Computed values

| Formula | Case | Method | Remark | Result |
|---|---|---|---|---|
| gas-phase transition structure for abstraction by H from Ta(CH₃)₃Cl₂, forming Ta(CH₂)(CH₃)₂Cl₂ and H₂ | along the doublet reaction coordinate | ωB97X-D3(BJ) | - | imaginary frequency ν‡ (absolute value) 1513 cm^-1; total Hirshfeld charge of the reactant 1 fragment 0.00 e; fragment spin population of reactant 1 0.55 |
| transition state of the gas-phase ligand exchange Co(Me-amd)2 + BH3 → CoH(Me-amd) + BH2N(C(CH3)(NCH3))(CH3) | quartet path, step 2 of 2; Me-amd: N,N'-dimethylacetamidinate | ωB97X-D3(BJ) | - | imaginary frequency ν‡ (absolute value) 29 cm^-1; total Hirshfeld charge of the reactant 1 fragment 0.22 e; fragment spin population of reactant 1 2.93 |
| saddle point for the gas-phase Rh(CH₂CHCH₂)(CO)₂ + SiCl(CH₃)₃ → RhCl(CO)₂ + Si(CH₂CHCH₂)(CH₃)₃ ligand-exchange reaction | step 1 of 2 on the singlet surface | ωB97X-D3(BJ) | - | imaginary frequency ν‡ (absolute value) 136 cm^-1; Rh–Si bond length (additional bond between the reactants) 2.67 Å; Rh-Si Mayer bond order (extra bond between the reactants) 0.34; total Hirshfeld charge of the reactant 1 fragment 0.09 e |
| the transition state of the gas-phase ligand exchange Pt(MeCp)(CH3)3 + Al(C2H5)3 → Pt(C2H5)(MeCp)(CH3)2 + Al(C2H5)2(CH3) | singlet path, step 2 of 2 | ωB97X-D3(BJ) | - | imaginary frequency ν‡ (absolute value) 150 cm^-1; Pt–Al bond length (additional bond between the reactants) 2.76 Å; Pt-Al Mayer bond order (extra bond between the reactants) 0.17; total Hirshfeld charge of the reactant 1 fragment 0.13 e |
| the transition state of the gas-phase ligand exchange ReF6 + BH3 → ReHF5 + BH2F | doublet path, step 1 of 2 | ωB97X-D3(BJ) | - | imaginary frequency ν‡ (absolute value) 273 cm^-1; total Hirshfeld charge of the reactant 1 fragment 0.17 e; fragment spin population of reactant 1 1.00 |
| the transition state of the gas-phase oxidative addition Mo(C6H6)(CO)2 + SiH2Cl2 → Mo(SiH2Cl)(C6H6)Cl(CO)2 | singlet path | ωB97X-D3(BJ) | - | imaginary frequency ν‡ (absolute value) 99 cm^-1; total Hirshfeld charge of the reactant 1 fragment 0.13 e |
| transition state of the gas-phase abstraction Ir(Me-amd)(CO)2 + OH → Ir(CH3NC(CH2)NCH3)(CO)2 + H2O | doublet path; Me-amd: N,N'-dimethylacetamidinate | ωB97X-D3(BJ) | - | imaginary frequency ν‡ (absolute value) 1326 cm^-1; Ir–O bond length (additional bond between the reactants) 2.28 Å; Ir-O Mayer bond order (extra bond between the reactants) 0.40; total Hirshfeld charge of the reactant 1 fragment 0.14 e; fragment spin population of reactant 1 0.83 |
| saddle point for the gas-phase In(CH₃)₃ + SnCl₄ → In(CH₃)₂Cl + Sn(CH₃)Cl₃ ligand-exchange reaction | S = 0 pathway | ωB97X-D3(BJ) | - | imaginary frequency ν‡ (absolute value) 98 cm^-1; total Hirshfeld charge of the reactant 1 fragment -0.04 e |
| transition state for gas-phase oxidative addition of CH₃OH to Pt(CH₂CHCH₂)₂ to give PtH(CH₂CHCH₂)₂(CH₃O) | S = 0 pathway | ωB97X-D3(BJ) | - | imaginary frequency ν‡ (absolute value) 1097 cm^-1; total Hirshfeld charge of the reactant 1 fragment 0.17 e |
| transition state of the gas-phase oxidative addition Ru(cod)(CO)2 + H2O → RuH(cod)(OH)(CO)2 | singlet path; cod: 1,5-cyclooctadiene | ωB97X-D3(BJ) | - | imaginary frequency ν‡ (absolute value) 1356 cm^-1; total Hirshfeld charge of the reactant 1 fragment 0.18 e |
| saddle point for the gas-phase Ga(CH₃)₃ + SiCl(CH₃)₃ → Ga(CH₃)₂Cl + Si(CH₃)₄ ligand-exchange reaction | S = 0 pathway | ωB97X-D3(BJ) | - | imaginary frequency ν‡ (absolute value) 238 cm^-1; Ga–Si bond length (additional bond between the reactants) 2.89 Å; Ga-Si Mayer bond order (extra bond between the reactants) 0.13; total Hirshfeld charge of the reactant 1 fragment -0.03 e |
| the transition state of the gas-phase oxidative addition RhCl3 + CH4 → RhH(CH3)Cl3 | triplet path | ωB97X-D3(BJ) | - | imaginary frequency ν‡ (absolute value) 38 cm^-1; total Hirshfeld charge of the reactant 1 fragment -0.09 e; fragment spin population of reactant 1 1.98 |
| saddle point for the gas-phase MoO(CH₃)₂Cl₂ + Al(CH₃)₃ → MoO(CH₃)₃Cl + Al(CH₃)₂Cl ligand-exchange reaction | S = 0 pathway | ωB97X-V | - | imaginary frequency ν‡ (absolute value) 77 cm^-1; total Hirshfeld charge of the reactant 1 fragment 0.19 e |
| the transition state of the gas-phase ligand exchange B(CH2CH3)2(CH3) + Zn(C2H5)2 → B(CH2CH3)3 + Zn(C2H5)(CH3) | singlet path, step 2 of 2 | ωB97X-D3(BJ) | - | imaginary frequency ν‡ (absolute value) 199 cm^-1; B–Zn bond length (additional bond between the reactants) 2.27 Å; B-Zn Mayer bond order (extra bond between the reactants) 0.14; total Hirshfeld charge of the reactant 1 fragment -0.20 e |
| transition state for the gas-phase protolysis reaction WO(OH)₃Cl + H₂O → WO(OH)₄ + HCl | S = 0 pathway | ωB97X-D3(BJ) | - | imaginary frequency ν‡ (absolute value) 285 cm^-1; total Hirshfeld charge of the reactant 1 fragment 0.01 e |
| the transition state of the gas-phase protolysis GaFI2 + HI → GaI3 + HF | singlet path | ωB97X-D3(BJ) | - | imaginary frequency ν‡ (absolute value) 579 cm^-1; total Hirshfeld charge of the reactant 1 fragment -0.15 e |
| the transition state of the gas-phase protolysis Al(C2H5)2I + HI → Al(C2H5)I2 + C2H6 | singlet path | ωB97X-D3(BJ) | - | imaginary frequency ν‡ (absolute value) 577 cm^-1; Al–H bond length (additional bond between the reactants) 1.93 Å; Al-H Mayer bond order (extra bond between the reactants) 0.13; total Hirshfeld charge of the reactant 1 fragment -0.09 e |
| transition state of the gas-phase ligand exchange NbBr5 + Al(N(CH3)2)3 → Nb(N(CH3)2)Br4 + Al(N(CH3)2)2Br | step 2 of 2 on the singlet surface | ωB97X-D3(BJ) | - | imaginary frequency ν‡ (absolute value) 27 cm^-1; total Hirshfeld charge of the reactant 1 fragment 0.01 e |
| transition state for gas-phase oxidative addition of CH₃CH₂I to Ru(CH₂CHCH₂)₂ to give Ru(CH₂CHCH₂)₂(C₂H₅)I | S = 0 pathway | ωB97X-D3(BJ) | - | imaginary frequency ν‡ (absolute value) 119 cm^-1; Ru–H bond length (additional bond between the reactants) 1.75 Å; Ru-H Mayer bond order (extra bond between the reactants) 0.27; total Hirshfeld charge of the reactant 1 fragment -0.12 e |
| transition state of the gas-phase oxidative addition RhCp(CO) + H2S → RhHCp(SH)(CO) | S = 0 pathway | ωB97X-D3(BJ) | - | imaginary frequency ν‡ (absolute value) 611 cm^-1; total Hirshfeld charge of the reactant 1 fragment -0.10 e |
| the transition state of the gas-phase abstraction Ti(CH3)2Cp2 + H → Ti(CH2)(CH3)Cp2 + H2 | doublet path | ωB97X-D3(BJ) | - | imaginary frequency ν‡ (absolute value) 1328 cm^-1; total Hirshfeld charge of the reactant 1 fragment 0.04 e; fragment spin population of reactant 1 0.59 |
| the transition state of the gas-phase protolysis IrF6 + H2O2 → Ir(OOH)F5 + HF | quartet path | ωB97X-D3(BJ) | - | imaginary frequency ν‡ (absolute value) 163 cm^-1; total Hirshfeld charge of the reactant 1 fragment -0.26 e; fragment spin population of reactant 1 1.99 |
| transition state for protolytic elimination of HF from RhF₆ + HN(CH₃)₂ to form Rh(N(CH₃)₂)F₅ in the gas phase | along the doublet reaction coordinate | ωB97X-D3(BJ) | spin-contaminated | imaginary frequency ν‡ (absolute value) 217 cm^-1; total Hirshfeld charge of the reactant 1 fragment -0.41 e; fragment spin population of reactant 1 1.89 |
| transition state for the gas-phase addition reaction WOCl₄ + H₂S → W(OH)(SH)Cl₄ | S = 0 pathway | ωB97X-D3(BJ) | - | imaginary frequency ν‡ (absolute value) 1297 cm^-1; total Hirshfeld charge of the reactant 1 fragment -0.06 e |
| the transition state of the gas-phase ligand exchange W(CH3)F5 + Al(CH3)3 → W(CH3)2F4 + Al(CH3)2F | singlet path, step 2 of 2 | ωB97X-V | - | imaginary frequency ν‡ (absolute value) 54 cm^-1; total Hirshfeld charge of the reactant 1 fragment -0.22 e |
| transition state for the gas-phase protolysis reaction PtF₆ + H₂O₂ → Pt(OOH)F₅ + HF | reaction in the triplet state | ωB97X-D3(BJ) | - | imaginary frequency ν‡ (absolute value) 144 cm^-1; total Hirshfeld charge of the reactant 1 fragment -0.29 e; fragment spin population of reactant 1 1.00 |
| transition state of the gas-phase protolysis Ti(N(CH3)2)3Cp + N2H4 → Ti(N(CH3)2)2(NH2NH)Cp + HN(CH3)2 | S = 0 pathway | ωB97X-D3(BJ) | - | imaginary frequency ν‡ (absolute value) 1173 cm^-1; total Hirshfeld charge of the reactant 1 fragment 0.00 e |
| transition state for the gas-phase protolysis reaction Sn(CH₃)₃(NH₂) + NH₃ → Sn(CH₃)₂(NH₂)₂ + CH₄ | S = 0 pathway | ωB97X-D3(BJ) | - | imaginary frequency ν‡ (absolute value) 1222 cm^-1; total Hirshfeld charge of the reactant 1 fragment -0.09 e |
| activated complex [Hf(N(CH₃)₂)4·SiHCl₃]‡ of the gas-phase silylation to Hf(N(CH₃)₂)3(SiCl₃) + HN(CH₃)₂ | S = 0 pathway | ωB97X-D3(BJ) | - | imaginary frequency ν‡ (absolute value) 1427 cm^-1; total Hirshfeld charge of the reactant 1 fragment 0.33 e |
| transition state of the gas-phase oxygen transfer Ru(CO)₃ + N₂O → RuO(CO)₃ + N₂ | S = 0 pathway | ωB97X-D3(BJ) | spin-contaminated | imaginary frequency ν‡ (absolute value) 616 cm^-1; Ru–N bond length (additional bond between the reactants) 2.17 Å; Ru-N Mayer bond order (extra bond between the reactants) 0.33; total Hirshfeld charge of the reactant 1 fragment 0.34 e; magnitude of the summed atomic spin populations of the first reactant 0.74 |
| transition state for the gas-phase protolysis reaction WOCl₄ + CH₃SH → WO(CH₃S)Cl₃ + HCl | S = 0 pathway | ωB97X-D3(BJ) | - | imaginary frequency ν‡ (absolute value) 604 cm^-1; total Hirshfeld charge of the reactant 1 fragment -0.10 e |
| Sc₂O₃ model cluster Sc(OH)F(H₂O)-OSc(OH)₂(H₂O) at the first transition state of its scandium–oxygen bond cleavage by H₃PO₄ in aqueous medium | 3 further explicit waters, etchant at 1 mol/L, a path on which the metal first binds the new group; at this point: Sc-O forms | B3LYP-D4/C-PCM | - | imaginary frequency (absolute value) 64 cm^-1 |